Computed values

LaMoO4 (lanthanum molybdenum oxide) (C2/c, No. 15) by r²SCAN+U -> 1D u_rms(La) at 0 K 0.033 Å, 1D u_rms(Mo) at 0 K 0.033 Å, 1D u_rms(O) at 0 K 0.059 Å
pyrochlore Dy2Ru2O7 by r²SCAN -> 1D u_rms(Dy) at 0 K 0.032 Å, 1D u_rms(Ru) at 0 K 0.029 Å, 1D u_rms(O) at 0 K 0.053 Å
LiEuH3 (Pm-3m) by r²SCAN -> 1D u_rms(Li) at 0 K 0.079 Å, 1D u_rms(Eu) at 0 K 0.038 Å, 1D u_rms(H) at 0 K 0.151 Å
Cu3NbSeS3 (R3m) by r²SCAN -> 1D u_rms(Cu) at 0 K 0.051 Å, 1D u_rms(Nb) at 0 K 0.034 Å, 1D u_rms(Se) at 0 K 0.043 Å, 1D u_rms(S) at 0 K 0.051 Å
BiAlO3 (bismuth aluminum oxide) (Pcca, No. 54) by r²SCAN -> 1D u_rms(Bi) at 0 K 0.031 Å, 1D u_rms(Al) at 0 K 0.044 Å, 1D u_rms(O) at 0 K 0.059 Å
In3S4 (Fd-3m) by r²SCAN -> 1D u_rms(In) at 0 K 0.045 Å, 1D u_rms(S) at 0 K 0.057 Å
K3VO(CO3)(O2)2 (Cm) by r²SCAN -> 1D u_rms(K) at 0 K 0.064 Å, 1D u_rms(V) at 0 K 0.044 Å, 1D u_rms(C) at 0 K 0.057 Å, 1D u_rms(O) at 0 K 0.069 Å
Ag2HgGeTe3S (Cm, No. 8) by r²SCAN+rVV10 -> 1D u_rms(Ag) at 0 K 0.057 Å, 1D u_rms(Hg) at 0 K 0.050 Å, 1D u_rms(Ge) at 0 K 0.045 Å, 1D u_rms(Te) at 0 K 0.044 Å, 1D u_rms(S) at 0 K 0.056 Å
LiP (lithium phosphide) (P21/c, No. 14) by r²SCAN -> 1D u_rms(Li) at 0 K 0.100 Å, 1D u_rms(P) at 0 K 0.054 Å
defect stannite ZnGa2Se4 (I-42m) by r²SCAN -> 1D u_rms(Zn) at 0 K 0.048 Å, 1D u_rms(Ga) at 0 K 0.044 Å, 1D u_rms(Se) at 0 K 0.043 Å
SrLaNiO4 (strontium lanthanum nickel oxide) (Cmcm, No. 63) by r²SCAN+U -> 1D u_rms(Sr) at 0 K 0.037 Å, 1D u_rms(La) at 0 K 0.033 Å, 1D u_rms(Ni) at 0 K 0.034 Å, 1D u_rms(O) at 0 K 0.062 Å
Cs3GaSe3 (P21/c) by r²SCAN+rVV10 -> 1D u_rms(Cs) at 0 K 0.052 Å, 1D u_rms(Ga) at 0 K 0.046 Å, 1D u_rms(Se) at 0 K 0.052 Å
Fe6Ge2Si (P-62m, No. 189) by r²SCAN -> 1D u_rms(Fe) at 0 K 0.042 Å, 1D u_rms(Ge) at 0 K 0.039 Å, 1D u_rms(Si) at 0 K 0.045 Å
K2Cd2O3 (potassium cadmium oxide) (P21/c, No. 14) by r²SCAN -> 1D u_rms(K) at 0 K 0.065 Å, 1D u_rms(Cd) at 0 K 0.042 Å, 1D u_rms(O) at 0 K 0.068 Å
Na6SnCl8 (sodium tin chloride) (Fm-3m, No. 225) by r²SCAN+rVV10 -> 1D u_rms(Na) at 0 K 0.074 Å, 1D u_rms(Sn) at 0 K 0.046 Å, 1D u_rms(Cl) at 0 K 0.065 Å
MnCr2Se2S2 (F-43m, No. 216) by r²SCAN -> 1D u_rms(Mn) at 0 K 0.046 Å, 1D u_rms(Cr) at 0 K 0.042 Å, 1D u_rms(Se) at 0 K 0.040 Å, 1D u_rms(S) at 0 K 0.049 Å
ScTaP (scandium tantalum phosphide) (Pnma, No. 62) by r²SCAN -> 1D u_rms(Sc) at 0 K 0.042 Å, 1D u_rms(Ta) at 0 K 0.026 Å, 1D u_rms(P) at 0 K 0.044 Å
La6MgGe2S14 (P3, No. 143) by r²SCAN -> 1D u_rms(La) at 0 K 0.037 Å, 1D u_rms(Mg) at 0 K 0.059 Å, 1D u_rms(Ge) at 0 K 0.040 Å, 1D u_rms(S) at 0 K 0.053 Å
γ-TaON by r²SCAN -> 1D u_rms(Ta) at 0 K 0.027 Å, 1D u_rms(O) at 0 K 0.059 Å, 1D u_rms(N) at 0 K 0.053 Å
BaMnTeO6 (P312, No. 149) by r²SCAN+U -> 1D u_rms(Ba) at 0 K 0.038 Å, 1D u_rms(Mn) at 0 K 0.036 Å, 1D u_rms(Te) at 0 K 0.030 Å, 1D u_rms(O) at 0 K 0.056 Å
Hf2(CN2)N2 (P-3m1, No. 164) by r²SCAN -> 1D u_rms(Hf) at 0 K 0.028 Å, 1D u_rms(C) at 0 K 0.058 Å, 1D u_rms(N) at 0 K 0.058 Å
GaNbO4 (gallium niobium oxide) (C2/m, No. 12) by r²SCAN -> 1D u_rms(Ga) at 0 K 0.036 Å, 1D u_rms(Nb) at 0 K 0.031 Å, 1D u_rms(O) at 0 K 0.056 Å
PbS (Pnma) by r²SCAN+rVV10 -> 1D u_rms(Pb) at 0 K 0.040 Å, 1D u_rms(S) at 0 K 0.058 Å
CaCu3Co4O12 (calcium copper cobalt oxide) (Im-3, No. 204) by r²SCAN+U -> 1D u_rms(Ca) at 0 K 0.047 Å, 1D u_rms(Cu) at 0 K 0.035 Å, 1D u_rms(Co) at 0 K 0.033 Å, 1D u_rms(O) at 0 K 0.052 Å
FeNbO4 (C2/m) by r²SCAN+U -> 1D u_rms(Fe) at 0 K 0.039 Å, 1D u_rms(Nb) at 0 K 0.031 Å, 1D u_rms(O) at 0 K 0.058 Å
Sr2Cu(PO4)2 (C2/m) by r²SCAN -> 1D u_rms(Sr) at 0 K 0.041 Å, 1D u_rms(Cu) at 0 K 0.041 Å, 1D u_rms(P) at 0 K 0.042 Å, 1D u_rms(O) at 0 K 0.060 Å
Na2Er2O(BO3)2 (P21/c, No. 14) by r²SCAN -> 1D u_rms(Na) at 0 K 0.066 Å, 1D u_rms(Er) at 0 K 0.030 Å, 1D u_rms(B) at 0 K 0.052 Å, 1D u_rms(O) at 0 K 0.058 Å
LaAsP4 (P21/m) by r²SCAN -> 1D u_rms(La) at 0 K 0.038 Å, 1D u_rms(As) at 0 K 0.045 Å, 1D u_rms(P) at 0 K 0.051 Å
SrAl2H2 (strontium aluminum hydride) (P-3m1, No. 164) by r²SCAN -> 1D u_rms(Sr) at 0 K 0.046 Å, 1D u_rms(Al) at 0 K 0.055 Å, 1D u_rms(H) at 0 K 0.148 Å
ZrTeO5 (C2/c) by r²SCAN -> 1D u_rms(Zr) at 0 K 0.032 Å, 1D u_rms(Te) at 0 K 0.026 Å, 1D u_rms(O) at 0 K 0.057 Å
ZnPdScO4 (zinc palladium scandium oxide) (C2/c, No. 15) by r²SCAN -> 1D u_rms(Zn) at 0 K 0.041 Å, 1D u_rms(Pd) at 0 K 0.032 Å, 1D u_rms(Sc) at 0 K 0.042 Å, 1D u_rms(O) at 0 K 0.054 Å
BaRuCl6 (barium ruthenium chloride) (C2/c, No. 15) by r²SCAN+rVV10 -> 1D u_rms(Ba) at 0 K 0.044 Å, 1D u_rms(Ru) at 0 K 0.041 Å, 1D u_rms(Cl) at 0 K 0.062 Å